## B-Nb2O5 (space group C2/c), hole-type charge carriers
HSE06 with spin–orbit coupling results
thermopower at 900 K for a doping level of 1e+18 cm⁻³: 802 uV/K
thermopower at 900 K for a doping level of 1e+19 cm⁻³: 604 uV/K
thermopower at 900 K for a doping level of 1e+20 cm⁻³: 406 uV/K
thermopower at 900 K for a doping level of 1e+21 cm⁻³: 216 uV/K